Simulation summary

hydroxyl-covered monoclinic HfO2(001) with a bridging OH density of 7.6 × 10¹⁴ cm⁻², F atom (bonded to 2 Hf of the surface) of reacted MoF6 (split into F5MoO (with O from the slab, on Hf) and F (on Hf)), areal coverage of 0.95 per square nanometer by r²SCAN on r²SCAN+rVV10 geometries (remark: other products may be lower) -> ground-state partial charge on F from Bader analysis -0.74 e, final-state Bader charge of F, including the core-hole charge -0.01 e, number of electrons gained by the adsorbate on core-hole formation from Bader analysis, which overestimates the charge transfer 0.34